DFT results

crystal, case, theory, remark, Δμ per cell on adsorption (positive for positive end outward) [e Å], vibrational zero-point term in the adsorption energy [eV], harmonic ΔS of adsorption at 250 °C and 1 bar [J/(mol K)]
"amorphous Si₃N₄, surface groups: 4.3 NH₂/nm² + 4.3 NH/nm²", "p-toluidine adsorbed, 1.16 nm² supercell", r2SCAN+rVV10, one patch of a glass that a learned potential made; the slab has a lower form, -0.26, 0.07, -188
amorphous Al2O3 with 7.2 F per nm², "RuO4 adsorbed, 1.11 nm² cell", r2SCAN+rVV10, one patch of a glass that a learned potential made; the slab has a lower form, 0.45, 0.03, -153
amorphous SiO₂ with 4.1 OH per 100 Å² of surface, "thiophene adsorbed, 1.45 nm² supercell", r2SCAN+rVV10, one patch of a glass that a learned potential made; the reference surface relaxed to a lower form; the slab has a lower form, -0.04, 0.02, -146